GeHf₂O₈Si in I-4, +0.8% biaxial strain in the (001) plane by PBEsol => cell length a 4.818 Å, c 10.34 Å, ρ_calc 8.108 g cm⁻³, ⟨d_NN⟩ 1.794 Å, minimum distance from Ge to its nearest neighbors 1.778 Å, first-shell Ge bond distance (max.) 1.778 Å
ordered Mg₀.₂₅Zn₀.₇₅O in P3m1, +2.4% biaxial strain in the (0001) plane by PBEsol => cell length a 3.329 Å, c 20.16 Å, ρ_calc 4.883 g cm⁻³, ⟨d_NN⟩ 1.991 Å, minimum distance from O to its nearest neighbors 1.984 Å, first-shell O bond distance (max.) 2.005 Å